Crystal & Case & Theory & Remark & Infrared intensity lost (per cell, as that of one line of the same height) [km/mol] \\
\hline
amorphous SiO$_{2}$ slab bearing 4.1 OH per square nanometer of surface & loss peak (mostly the O-C stretch of CH3 bonded to O; the higher in wavenumber of 2 such) in the infrared difference spectrum (after less before, reacting groups only, field normal to the surface, 20 cm-1 line width) of the step O-H* + O-Hf(OMe)3* → (O)2Hf(OMe)2* + MeOH (earlier: Hf(OMe)4 monomer binds at O-H and loses OMe as MeOH), 1.5 nm² cell & r2SCAN+rVV10 & not checked against measurements; one small patch, and a learned potential made the glass; the product may have lower forms & 10 \\